First-principles data

ScZn11Si (C2/m, no. 12) was studied in r²SCAN, where its real dielectric function ε1(633 nm) equals -7.8 and its imaginary part of the dielectric function at 633 nm equals 43.